- Y5Si3N9 (Cmce): r²SCAN mean atomic volume 12.6 Å³/atom
- Mg2Si (Fm-3m): r²SCAN bulk modulus 58 GPa; vs expt.: bulk modulus = 55 GPa (Voigt average from measured stiffnesses)
- CdV2O5 (Cmcm): r²SCAN theoretical minimum vertical gap between the valence and conduction bands 1.50 eV
- Mg3Mn(BF4)8 (P2/m): r2SCAN+rVV10 (remark: the magnetic order is undecided) maximum magnetic moment on an individual atom 4.28 μB, Js 0.11 T, energy gain of the FM state over the most stable alternative spin configuration 0.0 meV per magnetic atom
- K2Mo2O7 (P-1): derived from HSE06, and from the study of self-trapping (r2SCAN, with the carrier's self-interaction removed) theoretical energy gap minus the level depth of the self-trapped hole polaron 2.31 eV
- InAlO3 (C2/c), hydrogen at an interstitial site: a hydrogen-like model (on r2SCAN's band mass) (remark: a hydrogen-like estimate) EC − ED of interstitial hydrogen (DD-RSH-CAM) 0.06 eV, distance of the deepest charge transition level from the closer band edge, calculated with DD-RSH-CAM 0.06 eV
- luzonite-type In0.75Ga0.25As (P-43m): r2SCAN+rVV10 mean atomic volume 26.7 Å³/atom
- Sc4Se2S (Cmmm): r²SCAN mean atomic volume 21.2 Å³/atom